## HCHO* dissociation to HCO* + H* on the (110) face of Al-terminated D0₂₃ (ZrAl3-type) ZrAl3
RPBE//rev-vdW-DF2 results
forward activation barrier from the adsorbed reactant: 1.26 eV
E_TS relative to the gas-phase reactant: -0.08 eV

## surface reaction SiH3Cl* → SiH3* + Cl* over MnP-structured RhSi(011), Si-terminated, axes b < a < c, with a preadsorbed F density of 10.1 per nm², 1.58 nm² cell
RPBE//rev-vdW-DF2 results
remark: the surface itself rearranges; the layer rearranges into a lower form than its reference; an adsorbed state may be short-lived; the layer has a lower arrangement that the search missed; the barrier may be too high, as the path starts above the reactants' lowest state; counts from the reactant's rearranged layer; the top may be too high, as its layer is in a higher form than the reactant's; may include a further rebuilding of the surface; a lower path, on which other bonds change too, may exist; DFT didn't follow the whole path; the reactant is unbound in this method, so this means little
forward activation barrier from the adsorbed reactant: 3.82 eV

## CCH2NH2(ads) → CCHNH2(ads) + H(ads) on CoSi2(110) with mixed Co/Si termination
r2SCAN+rVV10//rev-vdW-DF2 results
remark: the same calculation in rev-vdW-DF2 missed its lab check
forward activation barrier from the adsorbed reactant: 0.97 eV

## MoO2Cl2* dissociation into MoOCl2* and O* on Si-terminated Mo3Si(110) with 17.7 preadsorbed Mo atoms per nm², 1.35 nm² cell
optB88-vdW//rev-vdW-DF2 results
remark: the same calculation in rev-vdW-DF2 missed its lab check on clean surfaces' barriers; an adsorbed state may be short-lived; it may split as it lands; the barrier may be far too high, as the path may not begin at the reactant's lowest pose
forward activation barrier from the adsorbed reactant: 0.50 eV

## CF2CCHC(CF2)OH* → CF2CCHC(CF2)O* + H* step on a θ-CuAl2(101) slab with mixed Al/Cu termination
r2SCAN+rVV10//rev-vdW-DF2 results
remark: the same calculation in rev-vdW-DF2 missed its lab check
forward activation barrier from the adsorbed reactant: 0.57 eV
E_TS relative to the gas-phase reactant: -2.15 eV

## reaction AlH(CH3)2* → AlH(CH3)* + CH3* on Al/Ni-terminated NiAl(110) precovered with 2.4 dmap per nm², 1.64 nm² cell, dmap: 1-dimethylamino-2-propoxide
r2SCAN+rVV10//rev-vdW-DF2 results
remark: the same calculation in rev-vdW-DF2 missed its lab check on clean surfaces' barriers; the layer rearranges into a higher form than its reference, and a lower one may exist; an adsorbed state may be short-lived; the layer has a lower arrangement that the search missed
forward activation barrier from the adsorbed reactant: 0.85 eV

## reaction Al(C2H5)2(EtCp)* → Al(C2H5)(EtCp)* + C2H5* on Al/Co-terminated CoAl(110)
optB88-vdW//rev-vdW-DF2 results
remark: the same calculation in rev-vdW-DF2 missed its lab check; an adsorbate's ring lies on the surface, and has nearly left its metal
forward activation barrier from the adsorbed reactant: 0.05 eV

## splitting of CH2CCHC(CH)O* into CH2CCHCO* + CH* on the mixed aluminum/ruthenium-terminated RuAl(110) surface
r2SCAN+rVV10//rev-vdW-DF2 results
remark: the same calculation in rev-vdW-DF2 missed its lab check; the slab's lower magnetic state isn't used
forward activation barrier from the adsorbed reactant: 0.40 eV

## SiHF3* → SiHF2* + F* on the Mo/Si-terminated (110) surface of tetragonal MoSi2
rev-vdW-DF2 results
remark: this method missed its lab check; it probably has a faster way to split
forward activation barrier from the adsorbed reactant: 1.09 eV
E_TS relative to the gas-phase reactant: -0.01 eV

## *Rh(CH2CHCH2)(CO)2 → *Rh(CH2CHCH)(CO)2 + *H on CH2CHCH2*-precovered Rh(211), 1.9 CH2CHCH2* nm⁻², 1.07 nm² cell
rev-vdW-DF2 results
remark: this method missed its lab check on clean surfaces' barriers; the layer rearranges into a higher form than its reference, and a lower one may exist
forward activation barrier from the adsorbed reactant: 0.32 eV

## O atom transfer from adsorbed CH3O to the Si-terminated Mo5Si3(110) surface, leaving CH3*
rev-vdW-DF2 results
remark: this method missed its lab check
forward activation barrier from the adsorbed reactant: 1.32 eV

## surface reaction MoF6_ads → MoF5_ads + F_ads on Mo(321) with 5.4 × 10¹⁴ cm⁻² of preadsorbed Si, 1.11 nm² cell
RPBE//rev-vdW-DF2 results
remark: further bonds break past the saddle
forward activation barrier from the adsorbed reactant: 0.55 eV
E_TS relative to the gas-phase reactant: -0.65 eV

## the reaction SiCl4* → SiCl3* + Cl* on Si-terminated C54-TiSi2(111) precovered with 3.7 N(CH3)2 per nm², 1.36 nm² cell
optB88-vdW//rev-vdW-DF2 results
remark: the same calculation in rev-vdW-DF2 missed its lab check on clean surfaces' barriers; the barrier may be too high, as the path starts above the reactants' lowest state
forward activation barrier from the adsorbed reactant: 1.14 eV
E_TS relative to the gas-phase reactant: 0.64 eV
TS energy shift, covered minus clean surface, gas-referenced: 0.47 eV

## Al(N(CH3)2)2* → Al(N(CH3)2)* + N(CH3)2* at the Al-terminated Ni2Al3 (10-11) surface
RPBE//rev-vdW-DF2 results
forward activation barrier from the adsorbed reactant: 0.73 eV

## SiH2I2* → SiH2I* + I* on the Si-terminated NbSi2(10-12) surface with 7.8 CH3/nm² preadsorbed, 1.53 nm² cell
RPBE//rev-vdW-DF2 results
remark: the surface itself rearranges; an adsorbed state may be short-lived; it may split as it lands; the saddle has no imaginary mode on a rigid slab; the layer rearranges into a higher form than its reference, and a lower one may exist; may include a further rebuilding of the surface; an earlier saddle may be higher; the reactant is unbound in this method, so this means little
forward activation barrier from the adsorbed reactant: 2.14 eV

## the reaction Ta(CO)2* → Ta(CO)* + CO* on N-terminated ε-TaN(10-11)
RPBE//rev-vdW-DF2 results
remark: the top lies below the separated reactants or products
forward activation barrier from the adsorbed reactant: 0.55 eV